A C atom (in C12H33N4Zr; bonded to 3 H and N; one of 4 alike) of reacted Zr(NEtMe)4 (turned into C12H33N4Zr (with H from the slab, on O)) on amorphous Al2O3 with 7.2 OH per nm² (coverage 0.45 per nm²) was studied in PBEsol ΔSCF on r2SCAN+rVV10 geometries (remark: its lab check passed, but had no case like this; one small patch, and a learned potential made the glass; the surface is metastable, as it has a lower form; other products may be lower), where its binding energy E_b of the carbon 1s level with respect to the vacuum level of the surface without adsorbates (calibrated to one measured line) equals 290.78 eV.

A C atom (in C3MnO3; bonded to O and Mn; one of 3 alike) of the adsorbed product of the step O-H* + Mn(MeCp)(CO)3 → O-Mn(CO)3* + MeCpH on hydroxylated α-cristobalite SiO₂(101) (single silanols, 4.9 OH/nm²) (coverage 0.61 per nm²) was studied in r2SCAN ΔSCF on r2SCAN+rVV10 geometries (remark: its lab check passed, but had no case like this; the product may have lower forms; less sure, as electrons probably drifted into a level that the hole pulls down), where its binding energy E_b of the carbon 1s level with respect to the vacuum level of the surface without adsorbates (calibrated to one measured line) equals 292.80 eV.

A C atom (bonded to O and Mo; one of 4 alike) of intact adsorbed Mo(CO)6 on adsorbate-free Cu(100) (coverage 0.99 per nm²) was studied in RPBE ΔSCF on r2SCAN+rVV10 geometries (remark: its lab check passed, but had no case like this; at best metastable, as a reacted form is lower), where its C 1s core-level binding energy relative to E_F (calibrated against one experimental peak) equals 285.98 eV.

A C atom (bonded to H, 2 C and Hf; one of 5 alike) of intact adsorbed HfCp2Cl2 on adsorbate-free Ru(0001) (coverage 0.99 per nm²) was studied in PBEsol ΔSCF on r2SCAN+rVV10 geometries (remark: its lab check passed, but had no case like this; partly dissociated, with a bond stretched by over 18%), where its C 1s core-level binding energy relative to E_F (calibrated against one experimental peak) equals 284.45 eV.

A C atom (in C5O5W; bonded to O and W, and to Ir of the surface; one of 2 alike) of the adsorbed product of the step W(CO)6 → W(CO)5* + CO* on bare Ir(111) (coverage 0.98 per nm²) was studied in RPBE ΔSCF on r2SCAN+rVV10 geometries (remark: its lab check passed, but had no case like this; the product may have lower forms), where its C 1s core-level binding energy relative to E_F (calibrated against one experimental peak) equals 285.38 eV.

Within r2SCAN ΔSCF on r2SCAN+rVV10 geometries, a C atom (bonded to 2 H, C and S) of intact adsorbed EtSH on adsorbate-free Pd(111) (coverage 0.95 per nm²) (remark: its lab check passed, but had no case like this) is found to have a C 1s core-level binding energy relative to E_F (calibrated against one experimental peak) of 284.98 eV.

A C atom (in C5MoO5; bonded to O, and to 3 Pt of the surface) of reacted Mo(CO)6 (split into C5MoO5 (on Pt) and CO (on Pt)) on adsorbate-free Pt(111) (coverage 0.94 per nm²) was studied in r2SCAN ΔSCF on r2SCAN+rVV10 geometries (remark: its lab check passed, but had no case like this; other products may be lower), where its C 1s core-level binding energy relative to E_F (calibrated against one experimental peak) equals 285.77 eV.

Within HSE06 ΔSCF on r2SCAN+rVV10 geometries, a C atom (bonded to 3 H and Si; one of 5 alike) of intact adsorbed SiMe3(NHSiMe3) on monoclinic HfO₂ with a fluorinated (001) face carrying bridging fluorine at an areal density of 7.6 nm⁻² (coverage 0.95 per nm²) (remark: its lab check passed, but had no case like this; one of several forms of this termination; the surface is metastable, as it has a lower form) is found to have a binding energy E_b of the carbon 1s level with respect to the vacuum level of the surface without adsorbates (calibrated to one measured line) of 289.74 eV.

A C atom (bonded to 3 H and Si; one of 2 alike) of intact adsorbed SiMe2Cl2 on clean TiN(100) slab (coverage 0.86 per nm²) was studied in r2SCAN ΔSCF on r2SCAN+rVV10 geometries (remark: its lab check passed, but had no case like this; partly dissociated, with a bond stretched by over 18%; at best metastable, as a reacted form is lower), where its C 1s core-level binding energy relative to E_F (calibrated against one experimental peak) equals 285.08 eV.

A C atom (bonded to 3 H and Si; one of 3 alike) of intact adsorbed SiMe3F on bare Mo(110) (coverage 0.89 per nm²) was studied in RPBE ΔSCF on r2SCAN+rVV10 geometries (remark: its lab check passed, but had no case like this; at best metastable, as a reacted form is lower; the hole is probably overscreened in this small cell), where its C 1s core-level binding energy relative to E_F (calibrated against one experimental peak) equals 284.54 eV.

Within r2SCAN ΔSCF on r2SCAN+rVV10 geometries, a C atom (in C4H11N2Zr; bonded to 3 H and N; one of 3 alike) of the adsorbed product of the step O-Zr(NMe2)3* → O-Zr(NMe2)(NMeCH2)* + HNMe2 (earlier: Zr(NMe2)4 binds at O-H and loses NMe2 as HNMe2) on hydroxylated m-ZrO₂(1̄11) at a bridging OH coverage of 4.5 nm⁻² (coverage 0.75 per nm²) (remark: its lab check passed, but had no case like this; the product may have lower forms) is found to have a binding energy E_b of the carbon 1s level with respect to the vacuum level of the surface without adsorbates (calibrated to one measured line) of 290.10 eV.

Within PBEsol ΔSCF on r2SCAN+rVV10 geometries, a C atom (in C2H5O; bonded to 3 H and C) of reacted EtOH (split into C2H5O (on Ta) and H (on Ta)) on bare θ-TaN(0001), ending in Ta (coverage 1.12 per nm²) (remark: its lab check passed, but had no case like this; the surface is metastable, as it has a lower form; other products may be lower) is found to have a C 1s core-level binding energy relative to E_F (calibrated against one experimental peak) of 284.90 eV.

A C atom (in C4H10Al; bonded to 2 H, C and Al; one of 2 alike) of the adsorbed product of the step O-H* + AlEt3 → O-AlEt2* + C2H6 on amorphous Ta₂O₅ surface with OH at an areal density of 4.7 nm⁻² (coverage 0.79 per nm²) was studied in PBEsol ΔSCF on r2SCAN+rVV10 geometries (remark: its lab check passed, but had no case like this; one small patch, and a learned potential made the glass; the surface is metastable, as it has a lower form; the product may have lower forms), where its binding energy E_b of the carbon 1s level with respect to the vacuum level of the surface without adsorbates (calibrated to one measured line) equals 287.58 eV.

A C atom (in C8H24N4Ta; bonded to 3 H and N; one of 8 alike) of the adsorbed product of the step O-H* + Ta(NMe2)5 → O-Ta(NMe2)4* + HNMe2 on Ge(100)-(2×1), with one OH and one H on each dimer, and every OH on the same side of the row (coverage 0.78 per nm²) was studied in PBEsol ΔSCF on r2SCAN+rVV10 geometries (remark: its lab check passed, but had no case like this; the product may have lower forms), where its binding energy E_b of the carbon 1s level with respect to the vacuum level of the surface without adsorbates (calibrated to one measured line) equals 290.15 eV.

Within r2SCAN ΔSCF on r2SCAN+rVV10 geometries, a C atom (bonded to H and 2 O) of intact adsorbed HCOOH on hydroxylated (010) face of beta-Ga₂O₃ bearing 5.8 terminal and 5.8 bridging OH groups per square nanometer (coverage 0.73 per nm²) (remark: its lab check passed, but had no case like this; partly dissociated, with a bond stretched by over 18%; at best metastable, as a reacted form is lower; less sure, as electrons probably drifted into a level that the hole pulls down) is found to have a binding energy E_b of the carbon 1s level with respect to the vacuum level of the surface without adsorbates (calibrated to one measured line) of 294.32 eV.

Within PBEsol ΔSCF on r2SCAN+rVV10 geometries, a C atom (in a molecule with no bond to the surface; bonded to 3 H and Si; one of 3 alike) of intact adsorbed SiMe3(NMe2) on amorphous Si₃N₄ surface with 4.3 NH₂ and 4.3 NH groups per nm² (coverage 0.86 per nm²) (remark: its lab check passed, but had no case like this; one small patch, and a learned potential made the glass; the surface is metastable, as it has a lower form) is found to have a binding energy E_b of the carbon 1s level with respect to the vacuum level of the surface without adsorbates (calibrated to one measured line) of 288.92 eV.

A C atom (in C2H5; bonded to 2 H and C, and to Ga of the surface) of reacted GaEt3 (split into C4H10Ga (on As) and C2H5 (on Ga)) on clean GaAs(110) slab (coverage 0.74 per nm²) was studied in PBEsol ΔSCF on r2SCAN+rVV10 geometries (remark: its lab check passed, but had no case like this; other products may be lower), where its binding energy E_b of the carbon 1s level with respect to the vacuum level of the surface without adsorbates (calibrated to one measured line) equals 288.21 eV.

A C atom (in C5H7O2; bonded to H and 2 C) of reacted acetylacetone (enol) (split into C5H7O2 (on In) and H (on O)) on hydroxylated bixbyite In2O3(111), with 3.4 bridging OH per nm² (coverage 0.56 per nm²) was studied in r2SCAN ΔSCF on r2SCAN+rVV10 geometries (remark: other products may be lower), where its binding energy E_b of the carbon 1s level with respect to the vacuum level of the surface without adsorbates (calibrated to one measured line) equals 288.67 eV.

Within PBEsol ΔSCF on r2SCAN+rVV10 geometries, a C atom (in C2H5; bonded to 2 H and C, and to Al of the surface) of reacted GaEt3 (split into C4H10Ga (on Al and N) and C2H5 (on Al)) on clean AlN(101̄0) slab (coverage 1.08 per nm²) (remark: its lab check passed, but had no case like this; other products may be lower) is found to have a binding energy E_b of the carbon 1s level with respect to the vacuum level of the surface without adsorbates (calibrated to one measured line) of 287.88 eV.

A C atom (bonded to O and 2 C, and to As of the surface) of intact adsorbed hexafluoroacetylacetone (enol) on clean In₀.₅Ga₀.₅As(110) slab (coverage 0.69 per nm²) was studied in HSE06 ΔSCF on r2SCAN+rVV10 geometries (remark: its lab check passed, but had no case like this; the alloy is an ordered stand-in), where its binding energy E_b of the carbon 1s level with respect to the vacuum level of the surface without adsorbates (calibrated to one measured line) equals 291.66 eV.

A C atom (bonded to H and 2 C, and to 3 Co of the surface) of intact adsorbed CoCp2 on adsorbate-free Co(0001) (coverage 1.19 per nm²) was studied in PBEsol ΔSCF on r2SCAN+rVV10 geometries (remark: its lab check passed, but had no case like this; partly dissociated, with a bond stretched by over 18%; at best metastable, as a reacted form is lower), where its C 1s core-level binding energy relative to E_F (calibrated against one experimental peak) equals 284.67 eV.

Within PBEsol ΔSCF on r2SCAN+rVV10 geometries, a C atom (bonded to H and 2 C, and to Al and Ru of the surface; one of 2 alike) of intact adsorbed (benzene)(1,3-cyclohexadiene)ruthenium on clean RuAl(110) slab (coverage 1.00 per nm²) (remark: its lab check passed, but had no case like this; partly dissociated, with a bond stretched by over 18%; at best metastable, as a reacted form is lower) is found to have a C 1s core-level binding energy relative to E_F (calibrated against one experimental peak) of 284.66 eV.

Within r2SCAN ΔSCF on r2SCAN+rVV10 geometries, a C atom (in CO2; bonded to 2 O, and to Si of the surface) of reacted CO2 (inserted into a surface Si-Si bond) on dimerized Si(100) (2×1) fully covered by NH₂/H pairs, one per dimer, with the NH₂ groups in line along one side of the row (coverage 0.85 per nm²) (remark: other products may be lower; less sure, as electrons probably drifted into a level that the hole pulls down) is found to have a binding energy E_b of the carbon 1s level with respect to the vacuum level of the surface without adsorbates (calibrated to one measured line) of 291.55 eV.

Within HSE06 ΔSCF on r2SCAN+rVV10 geometries, a C atom (in C2H3O2; bonded to 2 O and C) of reacted acetic acid (split into C2H3O2 (on Zn) and H (on O)) on hydroxylated wurtzite ZnO(10-10), with 3.0 terminal OH, 3.0 bridging OH and 3.0 H2O per nm² (coverage 0.75 per nm²) (remark: other products may be lower; less sure, as electrons probably drifted into a level that the hole pulls down) is found to have a binding energy E_b of the carbon 1s level with respect to the vacuum level of the surface without adsorbates (calibrated to one measured line) of 293.58 eV.